Q: What does DD-PBE0 on HSE06 geometries give for the Ge(Al)–S(N) complex in aluminum nitride (charge -1, spin 1/2, about Cs symmetry, nucleus: S with 3 Al at 2.18 to 2.20 Å and 1 Ge at 2.52 Å, part of the defect, 2.52 Å from the atom with the most spin)?
A: The site spin magnetisation (Voronoi-cell integration) is 0.129 electrons.

Task: estimate the LAK on r2SCAN geometries result for an O atom (bonded to 3 In and 1 Zn; 3.04 Å from the defect) at an O vacancy holding two H (charge 0; as two H on metals; the missing O was bonded to 2 In and 2 Zn; nearest metals In at 2.2 Å, In at 2.2 Å, Zn at 2.4 Å, Zn at 3.1 Å and Zn at 3.1 Å) in amorphous mixed oxide of indium, gallium and zinc in the atomic proportions 2:1:3 (remark: such values missed their lab check; a learned potential made the glass).
Answer: ¹⁷O C_Q 2.05 MHz

Task: estimate the HSE06+rVV10 on r2SCAN+rVV10 geometries result for one Re atom on free-standing monolayer 1H-WS2 with two neighbouring empty S columns (remark: not checked against measurements; leaving the opening costs more; at its deepest site the atom has taken the place of one W, which it pushed off).
Answer: barrier to cross the sheet from its most stable binding site 1.74 eV

Q: What does hybrid DFT (HSE06) give for the Rh(Hf) defect in monoclinic hafnia (charge -2, spin 1/2, about C1 symmetry, nucleus: O with 2 Hf at 1.98 Å and 1 Rh at 2.20 Å, 2.2 Å from the atom with the most spin)?
A: The isotropic ¹⁷O hyperfine constant A_iso is -62.1 MHz, the A_dip(¹⁷O) (A∥ = A_iso + 2A_dip) is -16.0 MHz, the quadrupolar coupling constant χ of oxygen-17 is -1.27 MHz, the asymmetry of the EFG tensor is 0.73, the site spin magnetisation (Voronoi-cell integration) is 0.095 electrons and the s contribution to the site's PAW-sphere spin magnetisation is 0.007 electrons.

Q: What does RPBE//rev-vdW-DF2 give for *N2H4 → *NH2NH + *H on CH2CHCH2*-precovered Ir(211), 1.8 CH2CHCH2* nm⁻² (1.09 nm² cell) (remark: any barrier to entering the layer is left out)?
A: The transition-state energy referenced to the vapor-phase reactant is 0.02 eV.

Q: What does RPBE//rev-vdW-DF2 give for the reaction SiH2N(C(CH3)(NCH3))(CH3)* → SiHN(C(CH3)(NCH3))(CH3)* + H* on Ni/Si-terminated NiSi(010) (axes b < a < c) (remark: the surface itself rearranges; the saddle is mainly another motion than the bond's breaking)?
A: The intrinsic activation energy of the surface step, from the adsorbed reactant is 0.04 eV.

Task: estimate the hybrid DFT (HSE06) result for Re on Ga's site in α-Ga2O3 (space group R-3c).
Answer: ZPL energy for electron capture by the +2 charge state 2.41 eV, dFC (electron capture, initial charge state +2) 1.06 eV, ⟨ħω⟩ (e⁻ capture, initial q = +2) 83 meV, lower-bound Huang-Rhys factor for capture of an electron by the defect with charge +2 12.7, classical electron capture barrier for charge state +2 0.43 eV and luminescence peak if a centre of charge +2 captures an electron radiatively 1.35 eV

Task: estimate the hybrid DFT (HSE06) result for the Ni(Sn) defect in rutile stannic oxide (space group P4_2/mnm) (charge -2, spin 1, about D2h symmetry, nucleus: Sn with 6 O at 1.99 to 2.09 Å, 3.67 Å from the atom with the most spin, mean of 4 alike).
Answer: site spin magnetisation (Voronoi-cell integration) 0.002 electrons, s contribution to the site's PAW-sphere spin magnetisation 0.001 electrons, spin-up minus spin-down p occupation in the atom's PAW sphere 0.001 electrons and d-projected spin magnetization within the atom's PAW sphere 0.001 electrons